First-principles data

* bare Mo(110), reaction Mo(CO)6 → Mo(CO)5* + CO* at a full inhibitor layer of diethyl sulfide (bound by Et2S → C2H5S* + C2H5*; 2.6 per nm²), 1.54 nm² cell, gas at 10 Pa: transition-state theory on optB88-vdW//r²SCAN+rVV10 (remark: not checked against measurements; from a constrained structure, not a true saddle; other bonds change too; the inhibitors move aside, over an unknown barrier; the top may be a constrained point on the way into the layer; with estimated vibrations) log10 of the rate constant from the adsorbed state in s⁻¹ at 250 °C -3.6
* a-HfO2 slab with 6.7 surface OH per nm², trimethylgallium adsorbed on a full inhibitor layer of aniline (bound by aniline + OH* → C6H6N* + H2O; 4.2 per nm²), less one molecule per cell,, 1.19 nm² cell: transition-state theory on ωB97M-V//r²SCAN+rVV10 (remark: not checked against measurements; one patch of a glass that a learned potential made; with estimated vibrations) Arrhenius E_des for intact molecular desorption at 250 °C 0.66 eV, log10(k_des/s⁻¹) for molecular desorption at 150 °C 8.2, log10(k_des/s⁻¹) for molecular desorption at 250 °C 9.8, log10(k_des/s⁻¹) for molecular desorption at 350 °C 10.8
* methylated amorphous SiO2 with 2.8 Si-CH3/nm² and 1.4 OH/nm² (model of SiOCH), bis(N,N'-diisopropylacetamidinato)manganese adsorbed on a full inhibitor layer of (dimethylamino)trimethylsilane (bound by SiMe3(NMe2) + H* → SiC3H9* + C2H7N; 0.7 per nm²), 1.45 nm² cell: transition-state theory on ωB97M-V//r²SCAN+rVV10 (remark: not checked against measurements; one patch of a glass that a learned potential made; the slab may have a lower form; with estimated vibrations) Arrhenius E_des for intact molecular desorption at 250 °C 1.02 eV, log10(k_des/s⁻¹) for molecular desorption at 150 °C 7.8, log10(k_des/s⁻¹) for molecular desorption at 250 °C 10.1, log10(k_des/s⁻¹) for molecular desorption at 350 °C 11.7
* bare W(110), reaction HfCl4 → HfCl3* + Cl* at a full inhibitor layer of benzoic acid (bound by PhCOOH → C7H5O2* + ½ H2; 2.0 per nm²), less one molecule per cell,, 1.48 nm² cell: r²SCAN+rVV10 (remark: not checked against measurements) transition-state energy relative to the separated reactants -3.10 eV, activation barrier relative to the adsorbed state 0.44 eV, shift of the transition-state energy by the inhibitor, inhibited less uninhibited surface, each at its best site -0.08 eV, ΔE, separated reactants → adsorbed products -3.14 eV
* (2×1)-reconstructed Si(100) with each dimer capped by one NH2 and one H (NH2 groups all on the same side of the row), reaction N-H* + HfCl4 → N-HfCl3* + HCl at a full inhibitor layer of butanethiol (bound by BuSH + NH2* → C4H9S* + NH3; 3.4 per nm²), less one molecule per cell,, 1.18 nm² cell, gas at 10 Pa: transition-state theory on HSE06-D3(BJ)//r²SCAN+rVV10 (remark: not checked against measurements; from a constrained structure, not a true saddle; with estimated vibrations) log10 of the site-normalized net reaction rate in s⁻¹ at 150 °C, with competing channels neglected -3.8, log10 of the site-normalized net reaction rate in s⁻¹ at 250 °C, with competing channels neglected -0.4, log10 of the site-normalized net reaction rate in s⁻¹ at 350 °C, with competing channels neglected 0.8
* Si0.5Ge0.5(100), with OH on each dimer's Si and H on its Ge, on alternate sides of the row, MoCl5 adsorbed, 1.22 nm² cell: r²SCAN+rVV10 (remark: one random arrangement of the alloy) minimum Mo(molecule)–H(surface) distance 1.96 Å, minimum Cl(molecule)–H(surface) distance 2.18 Å, maximum relative elongation of the molecule's Mo–Cl bonds on adsorption 5 %
* clean Cu(111), reaction Ru(acac)2(CO)2 → C12H13O6Ru* + H* (by C-H scission; Ru(acac)2(CO)2 = bis(acetylacetonato)dicarbonylruthenium), 1.48 nm² cell: RPBE//r²SCAN+rVV10 (remark: r2SCAN+rVV10 missed its lab check on barriers) transition-state energy relative to the separated reactants 3.36 eV
* bare Ru(0001), TiBr4 adsorbed on a full inhibitor layer of (dimethylamino)trimethylsilane (bound by SiMe3(NMe2) → SiC5H14N* + ½ H2; 1.9 per nm²), less one molecule per cell,, 1.57 nm² cell: transition-state theory on rev-vdW-DF2//r²SCAN+rVV10 (remark: not checked against measurements; with estimated vibrations) Arrhenius E_des for intact molecular desorption at 400 °C 3.72 eV, log10(k_des/s⁻¹) for molecular desorption at 250 °C -18.4, log10(k_des/s⁻¹) for molecular desorption at 400 °C -10.3, log10(k_des/s⁻¹) for molecular desorption at 550 °C -5.3
* bare TiN(100) surface, bis(ethylcyclopentadienyl)ruthenium adsorbed on a full inhibitor layer of diethyl disulfide (bound by Et2S2 → 2 C2H5S*; 2.8 per nm²), less one molecule per cell,, 1.78 nm² cell: rev-vdW-DF2//r²SCAN+rVV10 (remark: not checked against measurements) molecular adsorption energy (negative if bound) -0.69 eV
* amorphous WO3 surface bearing 4.1 OH groups per square nanometer, a model of the native oxide on W metal, reaction O-H* + HfCl4 → O-HfCl3* + HCl at a full inhibitor layer of butylphosphonic acid (bound by BuPO3H2 + OH* → PC4H10O3* + H2O; 1.4 per nm²), 1.46 nm² cell: r²SCAN+rVV10 (remark: not checked against measurements; one patch of a glass that a learned potential made) transition-state energy relative to the separated reactants -0.45 eV, activation barrier relative to the adsorbed state 0.76 eV, shift of the transition-state energy by the inhibitor, inhibited less uninhibited surface, each at its best site 0.38 eV, ΔE, separated reactants → adsorbed products -1.14 eV, ΔE_r for non-interacting reactants going to non-interacting products -0.79 eV
* hydroxylated w-ZnO(0001) with 5.6 bridging OH nm⁻², reaction [C4H9S]* + Ru(EtCp)2 → EtCp* + [C4H9S]Ru(EtCp) (Ru(EtCp)2 = bis(ethylcyclopentadienyl)ruthenium) at a full inhibitor layer of butanethiol (bound by BuSH + OH* → C4H9S* + H2O; 5.5 per nm²), 1.44 nm² cell, gas at 10 Pa: transition-state theory on rev-vdW-DF2//r²SCAN+rVV10 (remark: not checked against measurements; from a constrained structure, not a true saddle; the final products' energy is unknown; the polar slab has an unscreened field; with estimated vibrations) log10 of the site-normalized net reaction rate in s⁻¹ at 150 °C, with competing channels neglected -102.5, log10 of the site-normalized net reaction rate in s⁻¹ at 250 °C, with competing channels neglected -83.0, log10 of the site-normalized net reaction rate in s⁻¹ at 350 °C, with competing channels neglected -69.8
* bare Pt(111), reaction C4H10O3P* → C4H9O3P + H* at a full inhibitor layer of butylphosphonic acid (bound by BuPO3H2 → PC4H10O3* + ½ H2; 4.8 per nm²), 1.67 nm² cell: r²SCAN+rVV10 (remark: this method missed its lab check on layers' densities and losses; other bonds change too; the reference surface relaxed to a lower form) overall reaction energy to the desorbed, non-interacting products 3.19 eV, gaseous product desorption energy 2.68 eV